Crystal, Symmetry, Case, Method, Remark, Result
BaAg2SnS4, I222, at 300 K, r²SCAN, -, cubic forces at classical thermal displacements percent of harmonic 22; four phonon percent of heat carrying phonons scattering 26; tunnelling percent of conductivity 19
palladium(II) selenite, "C2/m, no. 12", hole transport, HSE06 + spin-orbit coupling, -, Seebeck coefficient at 300 K (doping 1e+18 per cm³) 650 μV/K; Seebeck coefficient at 300 K (doping 1e+19 per cm³) 452 μV/K; Seebeck coefficient at 300 K (doping 1e+20 per cm³) 255 μV/K; Seebeck coefficient at 300 K (doping 1e+21 per cm³) 73 μV/K
NiPr2BaO5, "Immm, no. 71", -, r²SCAN+U, 4f levels left out, calculated least direct gap 2.75 eV
Cu2CdSiSe3S, Cm, -, r²SCAN, -, isochoric specific heat at 298 K 0.343 J/(g K)